First-principles data

HSE06@PBE gives hexagonal In$_{2}$PI in P$\bar{6}$m2 (at 1 GPa) a theoretical VBM–CBM gap of 0.7 eV. DFT (PBEsol) predicts that monoclinic In$_{5}$AlP$_{4}$As$_{2}$ in Cm (remark: without LO-TO splitting) has a highest-frequency Γ mode without LO–TO splitting of 395 cm⁻¹. PET-OMAD-S (machine-learned potential) gives monoclinic ordered Cd$_{0.625}$Hg$_{0.375}$Te in Pm ((010) biaxial strain, ε = -3%) a cell volume per atom of 34 Å^3/atom. rSCAN gives monoclinic InScO$_{3}$ in C2/m (fixed InGaO$_{3}$ cell) an average electron effective mass of 0.47 m0. In the lab, unstrained CsI (Pm-3m) shows a band gap of 6.1 eV (300 K, Tl-activated scintillator). HSE06@PBE gives NaCl-type cesium iodide ((111) biaxial strain, ε = +1%) a theoretical lowest direct bandgap of 4.909 eV. DFT (PBEsol) gives trigonal ordered ZnS$_{0.75}$Se$_{0.25}$ in P3m1 ((11$\bar{2}$0) biaxial strain, ε = +0.5%) a cell volume per atom of 20 Å^3/atom. DFT (PBEsol) gives cubic TiZn$_{3}$ in Pm$\bar{3}$m (fixed VZn$_{3}$ cell) an average nearest-neighbor distance ⟨d$_{NN}$⟩ of 2.663 Å and a Ti-site bond length averaged over the 12 nearest neighbours of 2.663 Å. DFT (PBEsol) gives monoclinic HgCd$_{5}$Te$_{6}$ in Cm a cell volume per atom of 34 Å^3/atom. r2SCAN meta-GGA gives cadmium chromium sulfide thiospinel a lowest optical-branch frequency at the BZ center (negative for an imaginary mode) of 96.25 cm⁻¹. DFT-LDA gives orthorhombic iron(II) selenide in Cmme ((001) biaxial strain, ε = +1.5%) a magnetic moment per atom of 0.0 Bohr magnetons per atom. SCAN gives YScTe2 in R-3m (remark: doubtful: it includes the strain energy of another functional's geometry) an E$_{form}$ of -1.3 eV per atom. DFT-LDA predicts that tetragonal RuMoGeSi$_{3}$ in P4mm has a crystal density of 7.374 g/cm³, an average nearest-neighbor distance ⟨d$_{NN}$⟩ of 2.510 Å, an a-axis lattice constant of 3.212 Å, a c of 7.727 Å and a Ru-site bond length averaged over the 10 nearest neighbours of 2.574 Å.